First-principles data

formula  space group  system  method  remark  result
Al2O3  R-3c  cleavage through a sheet of Si on Al sites in the (01-12) plane, corundum-type structure, 2.05 Si per nm² or 1 per 2 primitive cells of the plane, neutral cell, cut between atomic planes 1.35 Å apart, with O outermost on both sides  DFT-r2SCAN  -  tensile stress across the cleavage plane when rigidly opened by 2.2 Å 3.46 GPa
hydroxylated m-HfO2(-111) surface with 2.3 nm⁻² terminal and 2.3 nm⁻² bridging OH  -  reaction O-H* + NbCl5 → O-NbCl4* + HCl (first ligand exchange), 1.31 nm² supercell  r2SCAN+rVV10  not checked against measurements; includes a rearrangement of the surface; other bonds change too  binding energy of the reactant to the surface (negative if bound) -3.03 eV
reconstructed clean β-Si3N4(0001)  -  one impact of a neutral 50 eV Ar atom, polar angle 30° from the surface normal, flight line 0.99 Å from N 1.7 Å down from the top and 1.98 Å from Si 1.9 Å down from the top, slab temperature 0 K  r2SCAN molecular dynamics  not checked against measurements; one trajectory, not a mean  reflected Ar kinetic energy 4.96 eV; E_f/E_i of the scattered Ar 9.9 %; Ar reflection angle (from the surface normal) 13 deg; scattering angle of reflected Ar relative to the incident direction 149 deg
amorphous InGaZnO4  -  Zn atom (bonded to 5 O; 2.72 Å from the defect) at an O vacancy holding one H (charge -1; as H on metal; the missing O was bonded to 2 In and 1 Zn; nearest metals In at 1.8 Å, In at 1.9 Å, Zn at 2.2 Å, Ga at 2.8 Å and Ga at 3.0 Å)  HSE06 on r2SCAN geometries  such values missed their lab check; a learned potential made the glass; the structure isn't a minimum in HSE06; it may ionize in a larger cell; metals trap two of the electrons, and in HSE06 such forms are almost never as stable as charge +1  ⁶⁷Zn NMR quadrupolar coupling parameter C_Q 12.2 MHz
Rh (elemental rhodium)  Fm-3m  Ti_Rh-C_i pair, supercell size: 108 sites  DFT-r2SCAN  not checked against measurements  E_bind for the most energetically favourable geometry found (positive if bound) 0.086 eV
a Si dangling bond (backed by two N and one O) with P in place of the Si near the interface of Si2N2O on Si(001)  -  3.4 Å into the amorphous Si2N2O from interface 2  HISS  one site in one model; not checked against measurements  passivation reaction energy (negative if exothermic) exchanging atoms with black P and Si (Fermi level at mid-gap of Si) 1.97 eV
gas-phase dissociative ionization e⁻ + W(C2Me2)(CO)5 → W(C2Me2)(CO)4 + CO⁺ + 2 e⁻  -  C2Me2: 2-butyne  r2SCAN-D4//ωB97X-D3(BJ)  not checked against measurements  thermochemical threshold at 0 K 14.79 eV
NiSi2 (nickel disilicide)  Fm-3m  chromium in an interstitial position  DFT-r2SCAN  not checked against measurements  E_sol(Cr) vs. bulk Cr 0.30 eV
reaction AlCpI* → Al(Cp)* + I* on Al/Co-terminated CoAl(110)  -  -  harmonic transition-state theory on optB88-vdW//rev-vdW-DF2  the same calculation in rev-vdW-DF2 missed its lab check on barriers; an adsorbate's ring lies on the surface, and has nearly left its metal; close to its periodic image, so may depend on the cell's size; an earlier saddle may be higher  log₁₀ of the forward rate constant k_f (s⁻¹) at 200 °C 8.4; log₁₀ of the forward rate constant k_f (s⁻¹) at 300 °C 9.0; log₁₀ of the forward rate constant k_f (s⁻¹) at 400 °C 9.5
HI* dissociation into H* and I* on CH3-covered Ru(0001) (CH3 coverage 6.9 nm⁻²)  -  surface cell area 1.02 nm²  harmonic transition-state theory on RPBE//rev-vdW-DF2  the saddle has no imaginary mode on a rigid slab; any barrier to entering the layer is left out; the saddle is mainly another motion than the bond's breaking  log10(s_r) at 300 °C, with s_r the reactive sticking coefficient without blocking by the layer -10.5
In-Ga-Zn oxide (amorphous, 10:1:1 metal atomic ratio)  -  O atom (bonded to 3 In; 3.97 Å from the defect) at interstitial H (charge +1; as a hydroxyl; nearest metals In at 2.5 Å, In at 2.6 Å, In at 2.6 Å, In at 2.8 Å and In at 3.1 Å)  DFT-r2SCAN  such values missed their lab check; a learned potential made the glass; includes a lasting rearrangement of the glass  C_Q(¹⁷O) 5.11 MHz; EFG asymmetry parameter η 0.38
NO_ads → N_ads + O_ads on RuAl(110), Al/Ru-terminated  -  -  r2SCAN+rVV10//rev-vdW-DF2  not checked against measurements; the slab's lower magnetic state isn't used  reaction energy relative to isolated adsorbed species, without coadsorbate interactions -2.52 eV
ZrN  Fm-3m  (210) surface, 15.4 Å slab, relaxed in the 1×1 cell, cut between atomic planes 1.03 Å apart, with Zr and N outermost on both sides, for the Zr atom 0.12 Å below the outermost atom  DFT-r2SCAN  r2SCAN probably overstates the clean faces' magnetism  vertical shift from the bulk lattice site (positive towards the vacuum) -0.16 Å; in-plane displacement from the bulk position 0.08 Å; q_Bader 1.84 e; minimum Zr-N distance 2.072 Å
α-cristobalite SiO2(101) with 4.9 Q3 silanols (single Si-OH) per nm²  -  reaction O-Co(C5H5)* + iPrOH → O-Co(OiPr)* + CpH (co-reactant's ligand exchange; following O-H* + CoCp2 → O-Co(C5H5)* + CpH; the grafted Co is bonded to one O and one OH of the surface), 1.63 nm² surface cell  rev-vdW-DF2//r2SCAN+rVV10  not checked against measurements; a second program differs on some of this step's energies; the reference surface isn't in its lowest form; the reference surface relaxed to a lower form  reaction energy from separated reactants to separated products 0.45 eV; E(adsorbed products) − E(separated reactants), before desorption -0.38 eV; desorption energy of the gas-phase product 0.82 eV
In-Ga-Zn oxide (amorphous, 2:1:1 metal atomic ratio)  -  hydroxyl's O at interstitial H (charge +1)  r2SCAN ΔSCF  a learned potential made the glass; without the cell's charged background, about 0.2 eV higher per unit of positive charge; some sites aren't minima in HSE06; some sites include a lasting rearrangement of the glass  mean O 1s core-level binding-energy shift over 33 sites (relative to the O mean in the defect-free film) 1.61 eV; XPS binding-energy shift of O 1s from the oxygen average in the defect-free film (lowest value among 33 sites) 0.73 eV; maximum ΔE_B(O 1s) over 33 sites, referenced to the mean for O in the defect-free film 2.35 eV; O 1s XPS binding energy shift from the oxygen average of the defect-free film, mean of the 7 sites coordinated to 2 In and 1 Zn 1.49 eV; average O 1s chemical shift for oxygen bonded to 3 In (8 sites, relative to the mean oxygen binding energy in the defect-free film) 1.69 eV
TiN/o-HfO2/TiN stack in short circuit ((001)-oriented Pca2_1 film, Ti-terminated (111) electrodes)  -  8 cation planes thick, rock-salt TiN strained to fit the film, abrupt single-domain model, polarization counted from cubic fluorite, with 1/2 O added for each outermost cation at its top interface  PBEsol with a finer k-mesh on r2SCAN+rVV10 geometries  not checked against measurements  ΔE (P_up state minus P_down state) 0.00 J/m²